Simulation summary

formula	system	theory	remark	log₁₀ P (gas pressure P in bar) at 25 °C	log₁₀ P (gas pressure P in bar) at 100 °C	log₁₀ P (gas pressure P in bar) at 400 °C
single N atom inserted into amorphous W36Si14N50	averaged over structural models, half occupation of the deepest site at equilibrium with ideal-gas N2	RPBE on rescaled r2SCAN geometries	not checked against measurements; the glass itself settled at a site, which makes this unsure; a learned potential made the glass	-21.4	-15.2	-4.4
single O atom inserted into amorphous Ti35Si22N43	mean over supercells, 50 % occupancy of the lowest-energy site vs. ideal triplet O2 gas	RPBE on rescaled r2SCAN geometries	not checked against measurements; a most stable site has a host atom moved to another place, and a lower one may have been missed; a site's energy may be too low, if the glass itself settled; a cell of the glass isn't fully settled; a learned potential made the glass	-118.0	-92.4	-47.0